Calculated properties

Formula & Case & Method & Remark & Energy referenced to the wurtzite film [meV per formula unit] \\
\hline
yttrium-doped Al$_{0.67}$Sc$_{0.33}$N, hexagonal BN-like polymorph with planarity enforced, 16.7% cation-site doping & in-plane lattice fixed to that of wurtzite (0001) at +2% biaxial strain, one Al$_{24}$Sc$_{16}$Y$_8$N$_{48}$ special quasirandom structure & LDA & not checked against measurements & 55.8 \\
(Zn, Zr) co-doped layered hexagonal AlN with 16.7% Zn and 16.7% Zr on the cation sites, layers held flat & in-plane lattice fixed to that of wurtzite (0001) at +3% biaxial strain, one Al$_{32}$Zn$_8$Zr$_8$N$_{48}$ special quasirandom structure & LDA & not checked against measurements & 120.0 \\
layered hexagonal (held flat) AlN with Ca on 16.7% of the cation sites and Si on 16.7% of the cation sites & clamped to the wurtzite phase's (0001) plane at 0% biaxial strain, one quasi-random Al32Ca8Si8N48 cell & r2SCAN+rVV10 & not checked against measurements & 484.4 \\
cadmium-doped ZnO, hexagonal BN-like polymorph with planarity enforced, 25% cation-site doping & in-plane lattice fixed to that of wurtzite (0001) at +3% biaxial strain, one Zn$_{36}$Cd$_{12}$O$_{48}$ special quasirandom structure & r2SCAN+rVV10 & not checked against measurements & 97.9 \\